DFT results

Compound, Symmetry, Functional, Cell volume per atom [Å³ per atom]
tetragonal Sn2LaNaO6, "P4/mmm, #123", MACE-MPA-0 (machine-learned potential), 13.6
Sc5NiN6, P-3m1, PBEsol, 10.5
LT-PtTiGe, -, PBEsol, 17.3
monoclinic NiIr2PtSi4, "Pm, #6", PBE, 14.3
orthorhombic Al6Ti2Nb, "C222, #21", PBEsol, 16.5
tetragonal RuTiSr2O6, "P4/mmm, #123", PET-OMat-S (machine-learned potential), 12.3
SiSn, P63mc, PBE, 27.9
In2GaAlO6, R3, r²SCAN, 10.8